NiAs-type AuSn | BLYP | lowest zone-centre optic mode frequency (negative when imaginary) 35.75 cm-1
silica (space group C222₁) | r²SCAN | lowest zone-centre optic mode frequency (negative when imaginary) 51.20 cm-1 | ε∞ (isotropic average) 2.151 | long-wavelength index of refraction (isotropic average) 1.467 [experiment: SiO2 (amorphous): electronic permittivity = 2.25; SiO2 (quartz): refractive index = 1.544 (at 589 nm, single tabulated index)]
RbPN₂ (space group Fd-3m) | rVV10 | lowest zone-centre optic mode frequency (negative when imaginary) -136.8 cm-1
orthorhombic gadolinium scandate, under uniaxial strain of +3% in the [100] direction | rigid-ion Morse (force field) | lowest zone-centre optic mode frequency (negative when imaginary) 63.18 cm-1
Nb₃Co₂Cu intermetallic (space group P-3m1) | PBEsol | lowest zone-centre optic mode frequency (negative when imaginary) 113.6 cm-1
tantalum gallium phosphide TaGaP (space group P4/nmm), constrained to the TaSiP lattice | HSE03 | lowest zone-centre optic mode frequency (negative when imaginary) 90.47 cm-1
B2 CoGa (space group Pm-3m), +2% biaxial strain in the (111) plane | r²SCAN | lowest zone-centre optic mode frequency (negative when imaginary) 216.5 cm-1
Ru₂CO (space group R3m) | PBEsol | lowest zone-centre optic mode frequency (negative when imaginary) 162.1 cm-1